crystal, space group, functional, remark, me* [m_0]
ScAlF6, "Fm-3m, #225", DFT-PBEsol, doubtful, 6.02
YScCu2O4, P-3m1, r2SCAN+D3(BJ), -, 0.92
Cs2CaCd2Te4, "C2/m, #12", DFT-PBEsol, doubtful, 0.40
Cd3Zn2Se3Te2, "Cm, #8", DFT (LDA), doubtful: the gap is so narrow that the bands may be inverted, 0.04
LiZrRhPb, "F-43m, #216", MS2, -, 2.42
LiAlSe2, "R-3m, #166", DFT-PBEsol, -, 0.40
Rb2ZrCl4Br2, I4/mmm, DFT-PBEsol, doubtful, 1.52
Zn6Ta3VO16, "Cm, #8", DFT (r2SCAN), doubtful, 8.39
HgMg3S4, "R3m, #160", DFT-PBEsol, -, 0.18
TeAsF, P3m1, rVV10, doubtful: it relaxed to a cell whose proportions differ from the given one's by over 8%, 0.11
Al2Ga2PAs2Sb, "P1, #1", DFT (r2SCAN), -, 0.17
CsPd2H, "Fd-3m, #227", DFT (LDA), -, 0.48
CdHg3Se2STe, "Cm, #8", HSE12+SOC, -, 0.04
InGaAlN3, "Cm, #8", DFT (r2SCAN), -, 0.18
TiRuFeGe, F-43m, TASK, doubtful, 1.14
Bi3SbTe4Br4, "Cm, #8", r2SCAN+D4, -, 0.52
Si3GeS4Se4, P1, r2SCAN+D3(BJ)-ATM, -, 1.12
SrCu2SiS4, "I-42m, #121", mTASK, doubtful, 0.50
Mg4GeSiO8, "P3m1, #156", DFT (r2SCAN), -, 0.43
CsLi2Sb, "Amm2, #38", DFT (LDA), -, 0.23
ThOHI, R-3m, r2SCAN+D3(BJ), doubtful: two programs disagree under rVV10, 1.92
ScInAl2O6, P-3m1, LAK, -, 0.47
Rb2PbCl6, P-3m1, mBEEF, -, 0.70
SnCd4Se5, "I-4, #82", DFT (LDA), -, 0.92
Zn6HfO8, Fm-3m, DFT-PBEsol, -, 0.21
Mg2Si2P3Sb, "C2, #5", hybrid DFT (HSE06), -, 0.31
KNa2ZnH5, "Immm, #71", DFT (r2SCAN), -, 0.37
Sr2MnZnO2S2, "Cm, #8", DFT-PBEsol, -, 1.28
Tl2CaF4, I4/mmm, DFT-PBEsol, -, 0.51
InGa5AlSb7, "R3m, #160", DFT (r2SCAN), doubtful: the gap is so narrow that the bands may be inverted, 0.03
Ba2SrO3, "P-3m1, #164", optB88-vdW, -, 0.53
K2PdF3Cl, "Amm2, #38", DFT-PBEsol, doubtful, 1.63